A two-dimensional crystal of Al₂SeS was studied in GGA-PBE, where its mean electron effective mass equals 0.53 m_e. CaMn₂PAs (#156) (at 4 GPa) was studied in GGA-PBE, where its net magnetic moment equals 0.00 μB/atom. RbFeSiO₄ (#33) was studied in PBE+U, where its largest spin moment on one atom equals 4.250 μB. Within GGA-PBEsol, chalcopyrite ZnSnAs₂ is found to have a density of 5.528 g/cm³, a mean distance to the nearest neighbour of 2.495 Å, a lattice constant a of 5.845 Å, a lattice constant c of 11.74 Å and a mean distance from the Zn site to its 4 nearest neighbours of 2.452 Å. As measured, ZnSnAs2 (I-42d) has a density of 5.53 g/cm³ (chalcopyrite, pycnometric) and a = 5.851, c = 11.704 Å (chalcopyrite, 298 K). Within PET-OMAD-S (machine-learned potential), Zn₅S₂SeTe₂ (#119) is found to have a volume of 23.2 Å³/atom. Within r2SCAN meta-GGA, TiSiC₂ (#115) is found to have a volume of 11.7 Å³/atom. ScLuO3 (R32) was studied in r2SCANh, where its calculated smallest direct gap equals 5.877 eV. TaWC₂ (#123) (on the lattice of TaNbC2) was studied in GGA-PBE, where its bulk modulus equals 296 GPa. PtNiSi (I-4m2) (on the lattice of PtPdSi) was studied in rSCAN, where its net magnetic moment equals 0.05 μB/atom. CoTiAl (#107) was studied in GGA-PBEsol, where its bulk modulus equals 155 GPa. Within PBE0@PBE, wurtzite GaN (#186) (at 2.5 GPa) is found to have a calculated smallest direct gap of 3.692 eV. Measurements on GaN (hexagonal, P63mc) at ambient pressure find a band gap of 3.4 eV. Within GGA-PBE, Y6ScGaN8 (C2/m) is found to have a shortest distance from Y to its first shell of neighbours of 2.370 Å and a longest distance from Y to its first shell of neighbours of 2.467 Å.